First-principles data

We ran PBEsol ΔSCF on r2SCAN+rVV10 geometries on a C atom (in a molecule with no bond to the surface; bonded to H, 2 C and Co; one of 5 alike) of intact adsorbed CoCp(CO)2 on amorphous InGaZnO₄ surface at a coverage of 6.9 OH per nm² (coverage 0.86 per nm²) (remark: its lab check passed, but had no case like this; one small patch, and a learned potential made the glass; the surface is metastable, as it has a lower form) and found that its core-level C 1s binding energy (from the vacuum level of the adsorbate-free surface, calibrated to one measured line) is 290.34 eV.
We ran r2SCAN molecular dynamics on the recoil ejection of Al from the surface of unpassivated a-Al₂O₃ (kick along the outward normal to the Al atom, which has 4 Al-O bonds to the surface and lies 1.23 Å below the highest atom, 1.11 nm² cell at 0 K, one trajectory after a recoil of 19.55 eV) (remark: a learned potential made the glass) and found that its force pulling the Al back (at 41.75 fs) is 1.96 eV/Å, its force pulling the Al back (at 49.37 fs) is 1.59 eV/Å, its force pulling the Al back (at 59.38 fs) is 1.23 eV/Å, its force pulling the Al back (at 70.33 fs) is 0.89 eV/Å and its force pulling the Al back (at 80.11 fs) is 0.56 eV/Å.
When the etch step (*Si)2(*SiCl)SiCl + HCl(g) → (*Si)(*SiCl)SiCl2 + *SiH (HCl breaking the Si-Si back bond; doped with P; P in place of a subsurface Si, two bonds from the site) on chlorine-passivated Si(100)-2×1 surface with one chlorine atom on each dimer atom (1.18 nm² cell) is calculated with HSE06-D3(BJ)//r2SCAN+rVV10 (remark: not checked against measurements; a state is metallic, and so sensitive to the k-mesh; its electronic state is in doubt), the adsorption energy before reaction (negative if bound) is -0.13 eV and the reaction energy (from the separated reactants to the product, at the best site found) is 0.15 eV.
We ran DFT-PBEsol on GaN (space group F-43m) (in tension along [100], other stresses relaxed) and found that its true tensile stress (at 1% tensile strain) is 1.71 GPa, its true tensile stress (at 2.5% tensile strain) is 4.44 GPa, its true tensile stress (at 5% tensile strain) is 9.42 GPa, its true tensile stress (at 7.5% tensile strain) is 14.8 GPa, its true tensile stress (at 10% tensile strain) is 20.6 GPa and its true tensile stress (at 12.5% tensile strain) is 26.5 GPa.
We ran r2SCAN ΔSCF on the (Zr_Hf–Cuᵢ) defect complex in monoclinic HfO₂ (space group P2₁/c) (charge -1, atom: Zr with 7 O at 2.12 to 2.30 Å and 1 Cu at 2.58 Å, part of the defect) (remark: such values missed their lab check, which had only other elements) and found that its core-level Zr 3d binding-energy shift (relative to Zr on Hf's site at charge 0) is -1.49 eV, its initial-state part of the Zr 3d shift (relative to Zr on Hf's site at charge 0) is -0.81 eV and its final-state (screening) part of the Zr 3d shift (relative to Zr on Hf's site at charge 0) is -0.68 eV.
We ran optB88-vdW//rev-vdW-DF2 on the reaction HCl* → Cl* + H* on Si-terminated PtSi(011) (axes b < a < c) precovered with 6.3 Cl per nm² (1.58 nm² cell) (remark: the same calculation in rev-vdW-DF2 missed its lab check on clean surfaces' barriers; the layer rearranges into a higher form than its reference, and a lower one may exist; the surface itself rearranges) and found that its reverse activation barrier from the separately adsorbed products is 0.82 eV.
We ran LAK on r2SCAN geometries on an O atom (bonded to 2 In and 2 Zn; 3.64 Å from the defect) at interstitial H (charge -1; as a hydroxyl; nearest metals In at 2.4 Å, In at 2.5 Å, Zn at 2.6 Å, Zn at 2.8 Å and In at 3.0 Å) in a-InZnO (In:Zn = 1:3) (remark: such values missed their lab check; a learned potential made the glass; it may ionize in a larger cell; metals trap two of the electrons, and in HSE06 such forms are almost never as stable as charge +1) and found that its quadrupole coupling C_Q of ¹⁷O is 3.29 MHz.
We ran r2SCAN with semicore states on an O atom (bonded to 2 In, 1 Ga and 1 Zn at 2.07 to 2.20 Å) in amorphous In-Ga-Zn-O (In:Ga:Zn = 1:2:1) (defect-free, quenched sample 8) (remark: such values missed their lab check; a learned potential made the glass) and found that its quadrupole coupling C_Q of ¹⁷O is 2.28 MHz.
We ran rev-vdW-DF2 on C₂H₆/Ti(0001), clean surface (coverage 0.84 per nm², intact) (remark: the program warned about an electronic state) and found that its shortest bond from adsorbate C to surface Ti is 2.57 Å.
When H2 adsorbed on Rh(211) precovered with 2.2 acac per nm² (1.78 nm² cell, acac: acetylacetonate) is calculated with r2SCAN+rVV10//rev-vdW-DF2 (remark: the same calculation in rev-vdW-DF2 missed its lab check on clean surfaces; it may split as it lands; the slab's lower magnetic state isn't used; the clean surface's cell may differ in width), the change in adsorption energy from the clean surface (positive if weaker) is 0.44 eV.
We ran RPBE on r2SCAN+rVV10 geometries on a wurtzite Al₀.₆₇Sc₀.₃₃N(0001) thin-film capacitor with its top and bottom Mo(110) electrodes shorted together (8 cation planes thick, ordered alloy with zigzag chains of the rarer cation, bcc Mo strained to fit the film, abrupt single-domain model, with 1/3 N removed and 1/3 O added for each outermost cation at its top interface, polarized toward the top interface) (remark: not checked against measurements) and found that its out-of-plane electric field in the film (negative if it opposes the polarization) is -0.7 MV/cm.
We ran B3LYP-D4/C-PCM with 12 explicit outer waters on aqueous [Cu(H2P2O7)(H2O)2]⁻ (seesaw, singlet, ligand bound by 2 phosphoryl O, protonated at phosphoryl O ×2; ligand, in any protonation state: pyrophosphate) and found that its mean bond length from Cu to the ligand's phosphoryl O is 2.163 Å, its mean bond length from Cu to water is 2.218 Å, its number of hydrogen bonds donated to the outer waters is 4 and its number of hydrogen bonds accepted from the outer waters is 8.
We ran r2SCAN+rVV10 on the reaction Al-O + HBr → Al-Br + H-O of one molecule with one Al-O bond in amorphous Al2SiO5 (at one 1.75 Å bond picked as typical, with the attacked Al bonded to 4 O, and the leaving O to 3 Al at angles of 93° and 146° to the bond, before the molecule comes) (remark: a learned potential made the glass) and found that its Bader charge of the attacked Al is 2.49 e and its Bader charge of the leaving O is -1.66 e.
We ran ωB97M-V/SMD//B3LYP-D4 on the intermediate in the aqueous oxidation of the Si-H bond of SiH2(SiH3)-H (a cluster model of silicon) by H2O2 with F⁻ (3 further explicit waters, etchant at 1 mol/L, its parts already together, multistep oxidation; at this point: adduct) and found that its Si-H Wiberg bond order (bond to the leaving group) is 0.81, its intrinsic atomic orbital charge on the central Si is 0.49 e, its intrinsic atomic orbital charge on the leaving H is -0.26 e and its Si-F Wiberg bond order (new bond) is 0.20.
When a single S adatom on Au(111) is calculated with r2SCAN+rVV10 (remark: this method missed its lab check on barriers), the hopping diffusion barrier in the easiest direction is 0.474 eV.
We ran ωB97M-V/SMD//B3LYP-D4 on F⁻-induced Ge-Si bond rupture with NH₄⁺ present in the GeH(SiH₃)(OH)-SiH₃ cluster model of SiGe in aqueous media (3 further explicit waters, etchant at 1 mol/L, its parts already together, direct path with no adduct) (remark: this method missed its lab check) and found that its Gibbs energy of the reactant complex relative to the separated reactants (25 °C) is 26.7 kJ/mol, its Gibbs energy of the intermediate relative to the separated reactants (with the bond broken and a new group on the center, 25 °C) is 131.5 kJ/mol, its Gibbs energy of the second transition state relative to the separated reactants (H transfer, 25 °C) is 133.7 kJ/mol and its Gibbs energy of the product complex relative to the separated reactants (25 °C) is 12.2 kJ/mol.
When SiH₃Cl* → SiH₃* + Cl* on Br-precovered, Si-terminated TaSi₂(101̄2) (7.9 Br/nm²) (1.53 nm² cell) is calculated with optB88-vdW//rev-vdW-DF2 (remark: the same calculation in rev-vdW-DF2 missed its lab check on clean surfaces' barriers; the surface itself rearranges; an adsorbed state may be short-lived; the layer has a lower arrangement that the search missed; the layer rearranges into a higher form than its reference, and a lower one may exist; may include a further rebuilding of the surface), the activation barrier from the adsorbed reactant is 2.11 eV.
When conversion of surface-bound Ir(N,N′-dimethylacetamidinato)(CO)₂ into Ir(CH₃NC(CH₃)NCH₂)(CO)₂* and an adsorbed H atom on a (111) iridium surface with 23.0 coadsorbed B atoms per nm² (1.61 nm² cell, Me-amd: N,N'-dimethylacetamidinate) is calculated with rev-vdW-DF2 (remark: this method missed its lab check on clean surfaces' barriers; the surface itself rearranges; the layer rearranges into a lower form than its reference; the search may have missed a lower arrangement of the layer; it binds differently on the clean surface), the energy of the transition state less that on the clean surface, both relative to the gas is 0.97 eV.
We ran rev-vdW-DF2 on CH₃C(O)CHC(CH₂)O on Al-terminated NiAl(100) and found that its net Bader charge on the adsorbate is -3.28 e, its work function change on adsorption (one adsorbate per 1.0 nm²) is -0.36 eV and its highest harmonic wavenumber of the adsorbate is 3065 cm-1.
We ran DFT (r2SCAN) on a Zn atom (bonded to 3 O; to 4 O without the defect; 2.22 Å from the defect) at an O vacancy holding one H (charge +1; as H on metal; the missing O was bonded to 1 Ga and 2 Zn; nearest metals Ga at 1.7 Å, Zn at 2.0 Å, Zn at 2.2 Å, Zn at 2.9 Å and Zn at 3.8 Å) in a-GaZnO (Ga:Zn = 1:1) (remark: not checked against measurements; a learned potential made the glass; without the cell's charged background, about 0.2 eV higher per unit of positive charge; with the core hole its sign may differ) and found that its initial-state Zn 1s binding-energy shift (relative to its element's mean in the defect-free film) is 0.62 eV and its initial-state Zn 1s binding-energy shift (relative to the same atom without the defect) is 1.18 eV.
We ran r2SCAN+rVV10 on the polar Pca2₁ phase of Hf₀.₇₅Zr₀.₂₅O₂ with 6.25 cat.% Mg and compensating vacancies on 3.12% of O sites (stress-free, one quasi-random Hf23Zr7Mg2O62 cell, uniform polarization reversal through the tetragonal structure) and found that its volume per cation site (at the transition state) is 33.09 Å³ and its calculated band gap (at the transition state) is 4.52 eV.
We ran CCSD(T)//ωB97X-D3(BJ) on gaseous Mo(CO)(PMe3) (name: carbonyl(trimethylphosphine)molybdenum) (remark: not checked against measurements; a ground state's spin is unsure) and found that its adiabatic electron affinity is 0.77 eV and its anion vertical detachment energy is 0.78 eV.
We ran HSE06 on r2SCAN+rVV10 geometries on Be/Sn co-doped rocksalt GaN with 8.33% Be and 8.33% Sn on the cation sites (stress-free, one quasi-random Ga40Be4Sn4N48 cell) (remark: the same calculation in r2SCAN+rVV10 missed its lab check) and found that its energy relative to the wurtzite phase is 857.9 meV per formula unit.
We ran hybrid DFT (HSE06) on the point defect Al_Ti in anatase TiO₂ (net spin 2 μB at charge +1 and 1 μB at charge 0) (remark: the same atoms are lower as another defect) and found that its mass-weighted displacement ΔQ between the charge states (+1/0) is 2.43 amu^½ Å and its largest displacement of an atom between the charge states (+1/0) is 0.20 Å.
When a Zn atom (bonded to 4 O at 1.93 to 2.09 Å) in a-GaZnO (Ga:Zn = 1:2) (defect-free, quenched sample 6) is calculated with r2SCAN with semicore states (remark: such values missed their lab check; a learned potential made the glass; the sign means little, as η is near 1), the quadrupole coupling C_Q of ⁶⁷Zn is 16.1 MHz.
We ran DFT (r2SCAN) on GaAs (F-43m) with Tl on 3.12% of the Ga sites (6.9×10²⁰ cm⁻³) (periodic array of neutral dopants, at the undoped r2SCAN lattice, no spin-orbit coupling) (remark: not checked against measurements) and found that its calculated band gap of the undoped host is 0.926 eV and its calculated gap between the doped cell's filled and empty bands (at the sampled k-points) is 0.887 eV.
We ran DFT (r2SCAN) on nitrogen vacancy near the SiO₂/GaN(11̄00) interface (0.5 Å into the GaN from interface 1, at a site bonded to 3 Ga + 1 Si) (remark: one site in one model; one charge is only metastable; includes a wider rearrangement of the stack; the carrier is trapped on other atoms nearby; the same calculation in HSE06 missed its lab check) and found that its transition level above valence band of GaN (0/-1) is 2.40 eV.
When an O atom (bonded to 1 Ga and 3 Zn; 3.99 Å from the defect) at an O vacancy (charge 0; the missing O was bonded to 1 In and 2 Ga; nearest metals Ga at 1.8 Å, In at 1.8 Å, Ga at 2.8 Å, Ga at 3.3 Å and Zn at 3.3 Å) in amorphous In-Ga-Zn-O (In:Ga:Zn = 1:3:2) is calculated with DFT (r2SCAN) (remark: not checked against measurements; a learned potential made the glass; with the core hole its sign may differ), the initial-state O 1s binding-energy shift (relative to its element's mean in the defect-free film) is 0.50 eV and the initial-state O 1s binding-energy shift (relative to the same atom without the defect) is -0.08 eV.
When the clean Mo(211) surface after uptake of 12.4 N atoms/nm² (0.97 nm² cell) is calculated with r2SCAN+rVV10 (remark: a rebuilt layer, which a real surface needn't reach; from a provisional projection; r2SCAN+rVV10's magnetism here may be an artefact), the mean N-Mo ICOHP (added N bonded to 3 Mo) is -5.41 eV and the mean N-Mo bond order ICOBI (added N bonded to 3 Mo) is 0.84.
When the point defect Ti_Ge in diamond-cubic Ge is calculated with r2SCAN with HSE06 band edges (remark: an unsure finite-size correction; spin-orbit coupling matters here, and is left out; less sure for a partly filled d or f shell; this method missed its lab check), the transition level above valence band (0/-1) is 0.55 eV and the transition level below conduction band (0/-1) is 0.21 eV. Experiment gives Ge (Fd-3m) a defect level above the valence band of 0.028 eV (for Ti, single acceptor, 0/-, substitutional, corrected for Poole-Frenkel effect, DLTS).
When C on Sb's site in Al8SbAs7 (space group F-43m) (an ordered alloy) is calculated with hybrid DFT (HSE06) (remark: not checked against measurements), the highest stable charge is 0.00 e and the lowest stable charge is -1 e.
We ran rev-vdW-DF2 on the decomposition of surface-bound CNH to surface-bound CN and H on Si-terminated IrSi(011) (b < a < c) bearing an Si precoverage of 15.3 per nm² (1.57 nm² cell) (remark: this method missed its lab check on clean surfaces' barriers; the surface itself rearranges; an adsorbed state may be short-lived; the barrier may be far too high, as the path may not begin at the reactant's lowest pose; the layer is metastable) and found that its activation barrier from the adsorbed reactant is 1.09 eV.